Crystal	Symmetry	Functional	Result
C18H4F4N4Te4	No. 2	rVV10	B0 15 GPa
SrAuP	No. 119	hybrid DFT (HSE06)	D(E) averaged from about 0.2 eV below to about 0.2 eV above EF 0.090 states/eV per atom; polycrystalline shear modulus in the Voigt-Reuss-Hill approximation 33.57 GPa; E_VRH 86.79 GPa; c11 124.1 GPa; c12 34.10 GPa; c13 41.42 GPa